| crystal | symmetry | case | functional | calculated direct gap Eg,dir [eV] |
|---|---|---|---|---|
| SrCaTe4 | P4/nbm | (100) surface, 3.4 Å film | HSE06 | 1.576 |
| Na2UO4 | Pbam | (100) surface, 11.4 Å film | HSE06 | 3.594 |
| GeBi2S2Te2 | #160 | 2D slab, 1 layer | HSE06 | 1.574 |
| cesium beryllium fluoride CsBeF3 | #19 | (001) face, 19.4 Å film | LDA | 6.464 |